DFT results

Calculations on HfRuOsSi (space group F-43m) with r2SCAN yield a formation energy of -0.7 eV atom⁻¹.

Calculations on Tl2HgI4 (space group Pbam) with r2SCAN+rVV10 yield a formation energy of -0.5 eV atom⁻¹.